DFT results

orthorhombic SnHfSe3 in Pnma, #62 by r2SCAN+rVV10 → volume 27 Å³/atom
(01-12)-oriented NASICON-type NaMo2P3O12 surface by r2SCAN+rVV10 → surface energy 0.9 J/m2
LiNbO3-type TiMgO3 by DFT (PBEsol) → density 3.93 g/cm³, energy above competing phases 22 meV/atom [measured: TiMgO3 (R-3): density 3.91 g/cm³ (298 K)]
rhombohedral ZnRe6Mo2W3Hf6 in R-3m, #166 by r2SCAN meta-GGA (remark: with spin-orbit coupling) → energy above competing phases 37 meV/atom